Simulation summary

When CuSbOS (P4/nmm) is calculated with r2SCAN, the EFG tensor eigenvalue Vzz for Cu is -0.77 ×10²¹ V/m², the Cu-site field-gradient asymmetry parameter is 0.00, the modulus of the copper nuclear quadrupole coupling e²Qq/h is 4.08 MHz, the Cu NQR frequency ν_NQR (highest line) is 2.04 MHz, the EFG tensor eigenvalue Vzz for Sb is -8.00 ×10²¹ V/m² and the Sb-site field-gradient asymmetry parameter is 0.00.
We ran r2SCAN on Y4N3 (Pm-3m) and found that its EFG tensor eigenvalue Vzz for N is -0.87 ×10²¹ V/m², its N-site field-gradient asymmetry parameter is 0.00, its modulus of the nitrogen nuclear quadrupole coupling e²Qq/h is 0.429 MHz and its N NQR frequency ν_NQR (highest line) is 0.322 MHz.
When Cs2Rb3H5 (C2/m) is calculated with r2SCAN+rVV10, the EFG tensor eigenvalue Vzz for Cs is -1.11 ×10²¹ V/m², the Cs-site field-gradient asymmetry parameter is 0.08, the modulus of the cesium nuclear quadrupole coupling e²Qq/h is 0.092 MHz and the Cs NQR frequency ν_NQR (highest line) is 0.020 MHz.
When Ag4SiSe4 (Cm) is calculated with r2SCAN, the EFG tensor eigenvalue Vzz for Si is -0.99 ×10²¹ V/m² and the Si-site field-gradient asymmetry parameter is 0.45.
We ran r2SCAN on La2C2Se (C2/c) and found that its EFG tensor eigenvalue Vzz for La is -11.4 ×10²¹ V/m², its La-site field-gradient asymmetry parameter is 0.46, its modulus of the lanthanum nuclear quadrupole coupling e²Qq/h is 56.5 MHz, its La NQR frequency ν_NQR (highest line) is 11.9 MHz, its EFG tensor eigenvalue Vzz for C is -5.36 ×10²¹ V/m² and its C-site field-gradient asymmetry parameter is 0.13.
When Ba2SrZn2Ge2 (R-3m) is calculated with r2SCAN+rVV10, the EFG tensor eigenvalue Vzz for Ge is -1.57 ×10²¹ V/m², the Ge-site field-gradient asymmetry parameter is 0.00, the modulus of the germanium nuclear quadrupole coupling e²Qq/h is 7.46 MHz and the Ge NQR frequency ν_NQR (highest line) is 1.24 MHz.
We ran r2SCAN on CsRu(PO4)2 (P-3) and found that its EFG tensor eigenvalue Vzz for Cs is 6.21 ×10²¹ V/m², its Cs-site field-gradient asymmetry parameter is 0.02, its modulus of the cesium nuclear quadrupole coupling e²Qq/h is 0.515 MHz, its Cs NQR frequency ν_NQR (highest line) is 0.110 MHz, its EFG tensor eigenvalue Vzz for Ru is -1.21 ×10²¹ V/m² and its Ru-site field-gradient asymmetry parameter is 0.56.
When Mn2NiGaC (P4/mmm) is calculated with r2SCAN, the EFG tensor eigenvalue Vzz for Mn is -10.8 ×10²¹ V/m², the Mn-site field-gradient asymmetry parameter is 0.19, the modulus of the manganese nuclear quadrupole coupling e²Qq/h is 86.5 MHz, the Mn NQR frequency ν_NQR (highest line) is 25.7 MHz, the EFG tensor eigenvalue Vzz for Ni is 3.01 ×10²¹ V/m² and the Ni-site field-gradient asymmetry parameter is 0.00.
When La8Al (I4/mmm) is calculated with r2SCAN, the EFG tensor eigenvalue Vzz for Al is 0.65 ×10²¹ V/m², the Al-site field-gradient asymmetry parameter is 0.00, the modulus of the aluminum nuclear quadrupole coupling e²Qq/h is 2.31 MHz and the Al NQR frequency ν_NQR (highest line) is 0.694 MHz.
We ran r2SCAN on RaLa2CoS5 (I4/mcm) and found that its EFG tensor eigenvalue Vzz for Ra is -8.79 ×10²¹ V/m², its Ra-site field-gradient asymmetry parameter is 0.00, its EFG tensor eigenvalue Vzz for La is -4.27 ×10²¹ V/m², its La-site field-gradient asymmetry parameter is 0.62, its modulus of the lanthanum nuclear quadrupole coupling e²Qq/h is 21.3 MHz and its La NQR frequency ν_NQR (highest line) is 4.37 MHz.
When LaScAs2 (R-3m) is calculated with r2SCAN, the EFG tensor eigenvalue Vzz for La is 0.22 ×10²¹ V/m², the La-site field-gradient asymmetry parameter is 0.00, the modulus of the lanthanum nuclear quadrupole coupling e²Qq/h is 1.11 MHz, the La NQR frequency ν_NQR (highest line) is 0.239 MHz, the EFG tensor eigenvalue Vzz for Sc is 0.02 ×10²¹ V/m² and the EFG tensor eigenvalue Vzz for As is 0.27 ×10²¹ V/m².
We ran r2SCAN+rVV10 on NH4AgWS4 (I-4) and found that its EFG tensor eigenvalue Vzz for Ag is -5.78 ×10²¹ V/m², its Ag-site field-gradient asymmetry parameter is 0.00, its EFG tensor eigenvalue Vzz for W is 5.64 ×10²¹ V/m², its W-site field-gradient asymmetry parameter is 0.00, its EFG tensor eigenvalue Vzz for N is 0.012 ×10²¹ V/m² and its N-site field-gradient asymmetry parameter is 0.00.
When Ca3Pd4 (R-3) is calculated with r2SCAN, the EFG tensor eigenvalue Vzz for Ca is -1.28 ×10²¹ V/m², the Ca-site field-gradient asymmetry parameter is 0.56, the modulus of the calcium nuclear quadrupole coupling e²Qq/h is 1.26 MHz and the Ca NQR frequency ν_NQR (highest line) is 0.261 MHz.
When Ti6BBi2 (P-62m) is calculated with r2SCAN, the EFG tensor eigenvalue Vzz for B is -0.64 ×10²¹ V/m², the B-site field-gradient asymmetry parameter is 0.00, the modulus of the boron nuclear quadrupole coupling e²Qq/h is 0.624 MHz, the B NQR frequency ν_NQR (highest line) is 0.312 MHz, the EFG tensor eigenvalue Vzz for Bi is 9.51 ×10²¹ V/m² and the Bi-site field-gradient asymmetry parameter is 0.00.
We ran r2SCAN on WAl (P4/nmm) and found that its EFG tensor eigenvalue Vzz for W is 0.61 ×10²¹ V/m², its W-site field-gradient asymmetry parameter is 0.00, its EFG tensor eigenvalue Vzz for Al is -1.89 ×10²¹ V/m², its Al-site field-gradient asymmetry parameter is 0.00, its modulus of the aluminum nuclear quadrupole coupling e²Qq/h is 6.69 MHz and its Al NQR frequency ν_NQR (highest line) is 2.01 MHz.
We ran r2SCAN on CaMgPd6 (P4/mmm) and found that its EFG tensor eigenvalue Vzz for Ca is -0.05 ×10²¹ V/m², its Ca-site field-gradient asymmetry parameter is 0.00, its modulus of the calcium nuclear quadrupole coupling e²Qq/h is 0.046 MHz, its Ca NQR frequency ν_NQR (highest line) is 0.010 MHz, its EFG tensor eigenvalue Vzz for Mg is -0.10 ×10²¹ V/m² and its Mg-site field-gradient asymmetry parameter is 0.00.
We ran r2SCAN on BaIr2Si2 (P2_1/c) and found that its EFG tensor eigenvalue Vzz for Ba is 7.62 ×10²¹ V/m², its Ba-site field-gradient asymmetry parameter is 0.98, its modulus of the barium nuclear quadrupole coupling e²Qq/h is 43.5 MHz and its Ba NQR frequency ν_NQR (highest line) is 25.0 MHz.
We ran r2SCAN on Hf2CoAl8 (P4/mmm) and found that its EFG tensor eigenvalue Vzz for Hf is -3.27 ×10²¹ V/m², its Hf-site field-gradient asymmetry parameter is 0.00, its modulus of the hafnium nuclear quadrupole coupling e²Qq/h is 266 MHz, its Hf NQR frequency ν_NQR (highest line) is 57.0 MHz, its EFG tensor eigenvalue Vzz for Co is 2.85 ×10²¹ V/m² and its Co-site field-gradient asymmetry parameter is 0.00.
We ran r2SCAN+rVV10 on CrPS3 (Pnma) and found that its EFG tensor eigenvalue Vzz for Cr is 0.61 ×10²¹ V/m², its Cr-site field-gradient asymmetry parameter is 0.13, its modulus of the chromium nuclear quadrupole coupling e²Qq/h is 2.23 MHz, its Cr NQR frequency ν_NQR (highest line) is 1.12 MHz, its EFG tensor eigenvalue Vzz for P is -11.0 ×10²¹ V/m² and its P-site field-gradient asymmetry parameter is 0.12.
When La3NTe3 (P21/c) is calculated with r2SCAN+rVV10, the EFG tensor eigenvalue Vzz for N is 1.02 ×10²¹ V/m², the N-site field-gradient asymmetry parameter is 0.38, the modulus of the nitrogen nuclear quadrupole coupling e²Qq/h is 0.505 MHz and the N NQR frequency ν_NQR (highest line) is 0.426 MHz.
When PbCeBr6 (R-3) is calculated with r2SCAN+rVV10, the EFG tensor eigenvalue Vzz for Pb is 0.82 ×10²¹ V/m², the Pb-site field-gradient asymmetry parameter is 0.00, the EFG tensor eigenvalue Vzz for Ce is -0.189 ×10²¹ V/m², the Ce-site field-gradient asymmetry parameter is 0.00, the EFG tensor eigenvalue Vzz for Br is 14.3 ×10²¹ V/m² and the Br-site field-gradient asymmetry parameter is 0.51.
We ran r2SCAN on Mg3HfPd4 (I4/mmm) and found that its EFG tensor eigenvalue Vzz for Hf is 0.97 ×10²¹ V/m², its Hf-site field-gradient asymmetry parameter is 0.00, its modulus of the hafnium nuclear quadrupole coupling e²Qq/h is 79.4 MHz, its Hf NQR frequency ν_NQR (highest line) is 17.0 MHz, its EFG tensor eigenvalue Vzz for Pd is 3.55 ×10²¹ V/m² and its Pd-site field-gradient asymmetry parameter is 0.36.
When Ta4Cr3 (P6/mmm) is calculated with r2SCAN, the EFG tensor eigenvalue Vzz for Cr is -2.21 ×10²¹ V/m², the Cr-site field-gradient asymmetry parameter is 0.57, the modulus of the chromium nuclear quadrupole coupling e²Qq/h is 8.01 MHz and the Cr NQR frequency ν_NQR (highest line) is 4.21 MHz.
When Y3As2P (P-3m1) is calculated with r2SCAN, the EFG tensor eigenvalue Vzz for As is 0.23 ×10²¹ V/m², the As-site field-gradient asymmetry parameter is 0.00, the modulus of the arsenic nuclear quadrupole coupling e²Qq/h is 1.77 MHz, the As NQR frequency ν_NQR (highest line) is 0.883 MHz, the EFG tensor eigenvalue Vzz for P is -0.25 ×10²¹ V/m² and the P-site field-gradient asymmetry parameter is 0.00.
When monoclinic zirconium molybdate (C2/c) is calculated with r2SCAN, the EFG tensor eigenvalue Vzz for Zr is 4.08 ×10²¹ V/m², the Zr-site field-gradient asymmetry parameter is 0.41, the modulus of the zirconium nuclear quadrupole coupling e²Qq/h is 17.4 MHz, the Zr NQR frequency ν_NQR (highest line) is 5.06 MHz, the EFG tensor eigenvalue Vzz for Mo is -14.8 ×10²¹ V/m² and the Mo-site field-gradient asymmetry parameter is 0.72.
We ran r2SCAN+U on CuFe2H2As2O10 (P-1) and found that its EFG tensor eigenvalue Vzz for Cu is -14.5 ×10²¹ V/m², its Cu-site field-gradient asymmetry parameter is 0.47, its modulus of the copper nuclear quadrupole coupling e²Qq/h is 77.1 MHz, its Cu NQR frequency ν_NQR (highest line) is 39.9 MHz, its EFG tensor eigenvalue Vzz for Fe is 5.65 ×10²¹ V/m² and its Fe-site field-gradient asymmetry parameter is 0.92.
When ZnGeAsP (R3m) is calculated with r2SCAN, the EFG tensor eigenvalue Vzz for P is 9.03 ×10²¹ V/m² and the P-site field-gradient asymmetry parameter is 0.00.
When AgZnAl2 (P2/m) is calculated with r2SCAN, the EFG tensor eigenvalue Vzz for Ag is -4.55 ×10²¹ V/m², the Ag-site field-gradient asymmetry parameter is 0.04, the EFG tensor eigenvalue Vzz for Zn is -4.17 ×10²¹ V/m², the Zn-site field-gradient asymmetry parameter is 0.16, the modulus of the zinc nuclear quadrupole coupling e²Qq/h is 12.3 MHz and the Zn NQR frequency ν_NQR (highest line) is 3.68 MHz.
We ran r2SCAN+rVV10 on CsHgInBr4 (C2/m) and found that its EFG tensor eigenvalue Vzz for Cs is -2.55 ×10²¹ V/m², its Cs-site field-gradient asymmetry parameter is 0.18, its modulus of the cesium nuclear quadrupole coupling e²Qq/h is 0.211 MHz, its Cs NQR frequency ν_NQR (highest line) is 0.045 MHz, its EFG tensor eigenvalue Vzz for In is 4.08 ×10²¹ V/m² and its In-site field-gradient asymmetry parameter is 0.33.
When AgMnP2Se6 (C2) is calculated with r2SCAN+rVV10, the EFG tensor eigenvalue Vzz for P is -0.36 ×10²¹ V/m² and the P-site field-gradient asymmetry parameter is 0.39.
When Sc3NiCu2Zn3 (P-62m) is calculated with r2SCAN, the EFG tensor eigenvalue Vzz for Zn is 1.19 ×10²¹ V/m², the Zn-site field-gradient asymmetry parameter is 0.62, the modulus of the zinc nuclear quadrupole coupling e²Qq/h is 3.52 MHz and the Zn NQR frequency ν_NQR (highest line) is 0.993 MHz.
When Hf3Zr3ZnSb2 (P-62m) is calculated with r2SCAN, the EFG tensor eigenvalue Vzz for Hf is 6.04 ×10²¹ V/m², the Hf-site field-gradient asymmetry parameter is 0.93, the modulus of the hafnium nuclear quadrupole coupling e²Qq/h is 492 MHz, the Hf NQR frequency ν_NQR (highest line) is 95.6 MHz, the EFG tensor eigenvalue Vzz for Zr is -6.84 ×10²¹ V/m² and the Zr-site field-gradient asymmetry parameter is 0.56.